Computed values

At the DFT-r2SCAN level, Pd3O8 (R-3) (remark: without LO-TO splitting) shows a highest phonon wavenumber at q = 0 (without LO–TO splitting) of 904 cm^-1.
According to DFT (LDA), ZrTe2S (P21/m, no. 11) has a density of states within about 0.4 eV of the Fermi energy of 0.214 states/eV per atom.
According to HSE06+D3, LaH2Br (R-3m, no. 166) (at 3 GPa) has a lowest zone-center optical phonon frequency (negative if imaginary) of 47.33 cm^-1.
According to PET-OMAD-S (machine-learned potential), CdInPSe (R3m) has a K0 of 57 GPa.